First-principles data

When tBuCOOH adsorbed on α-cristobalite SiO2(101) with 2.4 OSiMe3 and 2.4 OH per nm² (0.61 intact molecules per nm²) is calculated with ωB97M-V//r²SCAN+rVV10 (remark: not checked against measurements; one of several forms of this termination; at best metastable, as a reacted form is lower in r2SCAN+rVV10), the adsorption energy (negative if bound) is -0.75 eV.